Simulation summary

1. (100) t-hafnium oxide surface, 5.3 Å thick film: LDA (remark: doubtful: it includes the strain energy of another functional's geometry) surface energy 2.17 J/m²
2. Sc2In2AlN5 (Imm2), (010) surface, 9.1 Å film: PBE surface energy 0.85 J/m²
3. cesium telluride (Cs2Te) (Pnma), (001)-oriented surface, 17.1 Å thick film: PET-MAD-S 1.6 (machine-learned potential) surface energy 0.20 J/m²
4. (11-20) TiZrHfN3 surface (P3m1), 4.7 Å thick film: PBEsol surface energy 3.02 J/m²
5. (111) L12 FePd3 surface (Pm-3m), 6.6 Å thick film: PBEsol surface energy 1.79 J/m²
6. (001) NbTi2N3 surface (I4/mmm), 12.9 Å thick film: PBEsol (remark: doubtful: it includes the strain energy of another functional's geometry) surface energy 1.73 J/m²
7. (100) Pb5Se3Te2 surface (C2/m), 19.1 Å thick film: vdW-DF (remark: doubtful: it includes the strain energy of another functional's geometry) surface energy 0.38 J/m²
8. tetragonal SrHfO3 (I4/mcm), (100) surface, 11.4 Å film: PBEsol surface energy 1.30 J/m²
9. cobalt (Co) (Fm-3m), (001)-oriented surface, 6.9 Å thick film: PBEsol surface energy 2.99 J/m² [lab value: Co (Fm-3m): mean surface energy 1.95 J/m² (solid-vapour, near melting point)]
10. (10-10) wurtzite cadmium oxide surface, 6.2 Å thick film: LDA surface energy 0.90 J/m² [lab value: CdO (Fm-3m): mean surface energy 0.5 J/m² (rough surface enthalpy from heat of dissolution of powder, heat of solution calorimetry)]
11. (11-20) Zn2STe surface (P3m1), 4.0 Å thick film: PBE (remark: doubtful: it includes the strain energy of another functional's geometry) surface energy 0.20 J/m²
12. (101) Cu2BaAs2 surface (I4/mmm), 3.9 Å thick film: PBEsol surface energy 0.75 J/m²
13. (100) WHfTe8 surface (P422), 19.4 Å thick film: MACE-MPA-0 (machine-learned potential) surface energy 0.09 J/m²
14. (11-20) GaZnPtBa surface (R3m), 8.8 Å thick film: PBEsol surface energy 0.83 J/m²
15. (001) rock-salt cesium chloride surface, 6.9 Å thick film: PBE (remark: doubtful: it includes the strain energy of another functional's geometry) surface energy 0.07 J/m²
16. aluminum nitride (AlN) (Fm-3m), (110)-oriented surface, 4.3 Å thick film: PBEsol surface energy 3.76 J/m²